Calculated properties

When PbZn3Se2Te2 [Pmm2] (using the CdZn3Se2Te2 cell parameters) is calculated with optB88-vdW, the electron effective mass m* is 0.25 m_0.

When Pb3SnHgS5 [R3m] is calculated with LDA (remark: doubtful: the gap is so narrow that the bands may be inverted), the electron effective mass m* is 0.14 m_0.

When CsBrF6 [R-3m] (under uniaxial strain of -3% in the [0001] direction) is calculated with r²SCAN, the electron effective mass m* is 2.04 m_0.

When VF5 [P4/n] is calculated with r²SCAN (remark: doubtful), the electron effective mass m* is 9.06 m_0.

We ran mBEEF on C26H12Se8 [P-1] and found that its electron effective mass m* is 3.35 m_0.

When Mg2CdZnO4 [P3m1] (-1.2% biaxial strain in the (0001) plane) is calculated with PBEsol+D4, the electron effective mass m* is 0.25 m_0.

We ran HSE06+D3 on CAl4Cl6O [R3m] (under 1 GPa pressure) (remark: doubtful) and found that its electron effective mass m* is 1.10 m_0.

We ran r²SCAN on Pb3HgS3Se [R3m] (remark: doubtful: the k-points may have missed a band edge, or a crossing of bands) and found that its electron effective mass m* is 0.24 m_0.

We ran HSE06+D3 on S [Cmcm] (under 3 GPa pressure) and found that its electron effective mass m* is 0.25 m_0.

We ran vdW-DF2 on SiC2N4 [Pn-3m] (under biaxial strain of +3% in the (001) plane) and found that its electron effective mass m* is 0.84 m_0.

We ran LDA on Ga4Al3As7 [R3] (remark: doubtful: the result may owe much to the strain of another method's geometry) and found that its electron effective mass m* is 0.06 m_0.

When RbCl2 [I4/mmm] (under biaxial strain of +3% in the (110) plane) is calculated with AM05, the electron effective mass m* is 1.41 m_0.

We ran TASK on zinc-blende BeSe [F-43m] (-1% biaxial strain in the (111) plane) and found that its electron effective mass m* is 0.33 m_0.

When BI3 [P6_3/m] (under 2 GPa pressure) is calculated with r²SCAN, the electron effective mass m* is 1.13 m_0.

When defect chalcopyrite HgGa2Se4 [I-4] (uniaxial ε_[001] = +3%, ε⊥ = 0) is calculated with GLLB-SC, the electron effective mass m* is 0.14 m_0.

We ran MS-B86bl on C6H4Br2O2Se [Pc] (remark: doubtful) and found that its electron effective mass m* is 1.18 m_0.

When C12H24N2S2 [P-1] (under 1.5 GPa pressure) is calculated with rVV10, the electron effective mass m* is 3.24 m_0.

We ran optB88-vdW on MgMoN2 [P63/mmc] (+3% biaxial strain in the (0001) plane, other dimensions held) and found that its electron effective mass m* is 0.57 m_0.

When Hf2ZrTiO8 [P-42m] is calculated with GGA-PBEsol (remark: doubtful), the electron effective mass m* is 1.93 m_0.

When MoSe2 [P-6m2] (under 1 GPa pressure) is calculated with HSE06+D3, the electron effective mass m* is 0.52 m_0. As measured, MoSe2 (P63/mmc) has an electron mass of 0.8 m_e (monolayer).

We ran WC on Rb2PbBr2I2 [I4/mmm] and found that its electron effective mass m* is 0.23 m_0.

When SrBi2S4 [R-3m] is calculated with MS1, the electron effective mass m* is 0.32 m_0.

We ran r²SCAN on langasite-type La3Ga5SnO14 (under biaxial strain of -1% in the (0001) plane) and found that its electron effective mass m* is 0.41 m_0.

We ran GGA-PBEsol on K2PdS2 [Pbam] (remark: doubtful) and found that its electron effective mass m* is 0.90 m_0.

We ran r2SCAN+SOC on TeBr [P-1] (using the TeI cell parameters) and found that its electron effective mass m* is 0.40 m_0.

We ran r²SCAN on InGaPAs [Pmm2] and found that its electron effective mass m* is 0.06 m_0.

When BaTiO3 [P2_1/m] is calculated with GLLB-SC (remark: doubtful), the electron effective mass m* is 3.35 m_0. As measured, BaTiO3 (phase not stated) has an electron mass of 10 m_e (smallest effective mass, slightly oxygen-deficient).

We ran HSE06+D3(BJ) on C7H8Se [P2_1] and found that its electron effective mass m* is 1.45 m_0.

We ran HSE on K4WO5 [I4] (under biaxial strain of +2% in the (110) plane) and found that its electron effective mass m* is 0.69 m_0.

We ran r²SCAN on M'-LuTaO4 [P2/c] (+2% biaxial strain in the (100) plane) and found that its electron effective mass m* is 2.07 m_0.

When Y2SnTe4 [Cm] (under 0.5 GPa pressure) is calculated with HSE, the electron effective mass m* is 0.34 m_0.

When Y4C3 [I-43d] is calculated with GLLB-SC, the electron effective mass m* is 0.29 m_0.